Calculated properties

With r²SCAN, we obtain for Sc12Ni6Ge (Im-3) an average Bader volume of Sc of 13.9 Å^3, an average Bader volume of Ni of 24.1 Å^3 and an average Bader volume of Ge of 37.2 Å^3. Calculations on C$_{10}$H$_{10}$N$_{4}$O$_{8}$U (P-1) with r2SCAN+rVV10 yield an average Bader volume of U of 15.1 Å^3, an average Bader volume of C of 8.4 Å^3, an average Bader volume of O of 17.1 Å^3, an average Bader volume of N of 14.9 Å^3 and an average Bader volume of H of 4.0 Å^3. With r²SCAN, we obtain for ScPd$_{4}$In (C2/m) an average Bader volume of Sc of 10.1 Å^3, an average Bader volume of Pd of 18.1 Å^3 and an average Bader volume of In of 16.1 Å^3. Calculations on Fe$_{2}$AlSi (P4/mmm) with r²SCAN yield an average Bader volume of Fe of 13.6 Å^3, an average Bader volume of Al of 4.0 Å^3 and an average Bader volume of Si of 11.6 Å^3. With r2SCAN+rVV10, we obtain for NaBa3SbS6 (R-3c) an average Bader volume of Na of 9.6 Å^3, an average Bader volume of Ba of 26.5 Å^3, an average Bader volume of Sb of 14.7 Å^3 and an average Bader volume of S of 31.6 Å^3. Calculations on TlZnInBr4 (P21/m) with r2SCAN+rVV10 yield an average Bader volume of Tl of 31.1 Å^3, an average Bader volume of Zn of 13.1 Å^3, an average Bader volume of In of 31.2 Å^3 and an average Bader volume of Br of 36.3 Å^3. Calculations on Si$_{2}$NCl$_{5}$ (P2$_{1}$/c) with r2SCAN+rVV10 yield an average Bader volume of Si of 3.9 Å^3, an average Bader volume of N of 18.2 Å^3 and an average Bader volume of Cl of 34.6 Å^3. Calculations on Sc$_{2}$WSi$_{2}$ (P4/mbm) with r²SCAN yield an average Bader volume of Sc of 10.6 Å^3, an average Bader volume of W of 23.4 Å^3 and an average Bader volume of Si of 20.4 Å^3. With r²SCAN, we obtain for RhPt$_{2}$B (Cm) an average Bader volume of Rh of 14.2 Å^3, an average Bader volume of Pt of 16.2 Å^3 and an average Bader volume of B of 5.6 Å^3. Calculations on FeSb$_{4}$O$_{12}$ (P1) with r2SCAN+U yield an average Bader volume of Fe of 7.8 Å^3, an average Bader volume of Sb of 9.0 Å^3 and an average Bader volume of O of 13.5 Å^3. Calculations on Ca4BiNSe (Cmcm) with r2SCAN+rVV10 yield an average Bader volume of Ca of 14.4 Å^3, an average Bader volume of Bi of 54.2 Å^3, an average Bader volume of N of 18.8 Å^3 and an average Bader volume of Se of 43.6 Å^3. Calculations on Ba$_{2}$ZnSn$_{2}$ (C2/m) with r²SCAN yield an average Bader volume of Ba of 31.4 Å^3, an average Bader volume of Zn of 25.7 Å^3 and an average Bader volume of Sn of 42.8 Å^3. Calculations on BaPt$_{4}$Al$_{6}$ (P-6m2) with r²SCAN yield an average Bader volume of Ba of 22.9 Å^3, an average Bader volume of Pt of 31.5 Å^3 and an average Bader volume of Al of 7.4 Å^3. Calculations on CaLa2H8 (Immm) with r²SCAN yield an average Bader volume of Ca of 13.4 Å^3, an average Bader volume of La of 19.9 Å^3 and an average Bader volume of H of 9.3 Å^3. With r2SCAN+rVV10, we obtain for SrAg$_{2}$Sb$_{2}$ (P4/nmm) an average Bader volume of Sr of 20.9 Å^3, an average Bader volume of Ag of 22.8 Å^3 and an average Bader volume of Sb of 31.0 Å^3. Calculations on Mn$_{3}$Sb(PO$_{4}$)$_{4}$ (Cm) with r2SCAN+U yield an average Bader volume of Mn of 9.4 Å^3, an average Bader volume of Sb of 12.6 Å^3, an average Bader volume of P of 2.8 Å^3 and an average Bader volume of O of 15.0 Å^3. With r²SCAN, we obtain for AuTeO$_{4}$ (P2$_{1}$/c) an average Bader volume of Au of 17.3 Å^3, an average Bader volume of Te of 8.8 Å^3 and an average Bader volume of O of 11.7 Å^3. Calculations on YPd4Ga8 (I4/mmm) with r²SCAN yield an average Bader volume of Y of 16.0 Å^3, an average Bader volume of Pd of 18.1 Å^3 and an average Bader volume of Ga of 15.4 Å^3. With r²SCAN, we obtain for EuPtCd (Pnma) an average Bader volume of Eu of 19.8 Å^3, an average Bader volume of Pt of 28.4 Å^3 and an average Bader volume of Cd of 21.0 Å^3. Calculations on Pt$_{2}$CuGe (Cmcm) with r²SCAN yield an average Bader volume of Pt of 18.7 Å^3, an average Bader volume of Cu of 10.7 Å^3 and an average Bader volume of Ge of 12.5 Å^3. Calculations on WHCl$_{6}$ (P-1) with r2SCAN+U+rVV10 yield an average Bader volume of W of 11.7 Å^3, an average Bader volume of H of 2.5 Å^3 and an average Bader volume of Cl of 28.0 Å^3. With r²SCAN, we obtain for SrRu$_{2}$B$_{2}$ (I4/mmm) an average Bader volume of Sr of 19.5 Å^3, an average Bader volume of Ru of 19.6 Å^3 and an average Bader volume of B of 12.6 Å^3. With r²SCAN, we obtain for MoPd6Pt2 (C2/m) an average Bader volume of Mo of 12.6 Å^3, an average Bader volume of Pd of 14.7 Å^3 and an average Bader volume of Pt of 16.8 Å^3. Calculations on Cs$_{2}$PoI$_{6}$ (Fm-3m) with r2SCAN+rVV10 yield an average Bader volume of Cs of 41.7 Å^3, an average Bader volume of Po of 23.7 Å^3 and an average Bader volume of I of 50.4 Å^3.